Simulation summary

With the study of adsorption in HSE06 (starting from r2SCAN's structures), we obtain for a (001) slab of WGeSi (space group No. 107) an E_ads(H) from HSE06 of -0.76 eV, an E_ads(Cl) from HSE06 of -1.42 eV and an E_ads(H) − E_ads(Cl) (HSE06) of 0.66 eV.
With the study of adsorption in HSE06 (starting from r2SCAN's structures), we obtain for a (001) slab of Hf₂NiGe₂PS (space group No. 129) an E_ads(H) from HSE06 of 0.61 eV, a CO adsorption energy (HSE06) of -0.49 eV and a HSE06-calculated ΔE_H* − ΔE_CO* of 1.10 eV.
Calculations on a (100) slab of NaAlGeTe₄ (space group No. 82) (slab: large) with the study of adsorption in HSE06 (starting from r2SCAN+rVV10's structures) yield an E_ads(H) from HSE06 of 0.55 eV.
With the study of adsorption in HSE06 (starting from r2SCAN's structures), we obtain for the (100) surface of BeZn2Si3As6 (space group Fdd2) (slab: large) an E_ads(H) from HSE06 of -0.26 eV.
With the study of adsorption in HSE06 (starting from r2SCAN's structures), we obtain for a (0001) slab of Ni₃SiTe₅ (space group No. 157) an E_ads(H) from HSE06 of -0.40 eV, an E_ads(S) from HSE06 of -0.22 eV and an E_ads(H) − E_ads(S) (HSE06) of -0.19 eV.
Calculations on the (001) surface of TaGe2 (space group I4/mmm) with the study of adsorption in HSE06 (starting from r2SCAN's structures) yield an E_ads(H) from HSE06 of -0.27 eV, an E_ads(Cl) from HSE06 of -0.89 eV and an E_ads(H) − E_ads(Cl) (HSE06) of 0.63 eV.
Calculations on a (021) slab of ordered Mg₀.₇₅Cd₀.₂₅O (space group No. 65) with the study of adsorption in HSE06 (starting from r2SCAN's structures) yield an E_ads(H) from HSE06 of 0.68 eV.
Calculations on a (131) slab of Ti₄Ta₂C₅ (space group No. 12) with the study of adsorption in HSE06 (starting from r2SCAN's structures) yield an E_ads(H) from HSE06 of -0.92 eV.
With the study of adsorption in HSE06 (starting from r2SCAN's structures), we obtain for the (110) surface of Y2Pd2O5 (space group P42/m) (slab: large) an E_ads(H) from HSE06 of -0.64 eV.
With the study of adsorption in HSE06 (starting from r2SCAN's structures), we obtain for the (10-12) surface of Ti3C2N (space group P-3m1) an E_ads(H) from HSE06 of -0.19 eV, an E_ads(Cl) from HSE06 of -0.79 eV and an E_ads(H) − E_ads(Cl) (HSE06) of 0.59 eV.
With the study of adsorption in HSE06 (starting from r2SCAN's structures), we obtain for a (112) slab of ordered Mg₀.₇₅Zn₀.₂₅O (space group No. 139) an E_ads(H) from HSE06 of -0.03 eV.
Calculations on a (11-22) slab of Hf₃Mo₆C₈ (space group No. 162) with the study of adsorption in HSE06 (starting from r2SCAN's structures) yield an E_ads(H) from HSE06 of -0.38 eV, an E_ads(N) from HSE06 of -0.49 eV and an E_ads(H) − E_ads(N) (HSE06) of 0.11 eV.
Calculations on a (01-12) slab of Zr₃N₂ (space group No. 167) with the study of adsorption in HSE06 (starting from r2SCAN's structures) yield an E_ads(H) from HSE06 of -1.24 eV, an E_ads(N) from HSE06 of -2.31 eV and an E_ads(H) − E_ads(N) (HSE06) of 1.07 eV.
With the study of adsorption in HSE06 (starting from r2SCAN's structures), we obtain for a (111) slab of AuCu3-type LaPd₃ an E_ads(H) from HSE06 of -0.84 eV, a CO adsorption energy (HSE06) of -1.40 eV and a HSE06-calculated ΔE_H* − ΔE_CO* of 0.56 eV.
Calculations on a (001) slab of Pt₈Ge₅As₃Se₈ (space group No. 1) with the study of adsorption in HSE06 (starting from r2SCAN's structures) yield an E_ads(H) from HSE06 of -0.37 eV.
With the study of adsorption in HSE06 (starting from r2SCAN's structures), we obtain for a (102) slab of ZnGa₂GeP₄ (space group No. 121) (slab: large) an E_ads(H) from HSE06 of -0.39 eV.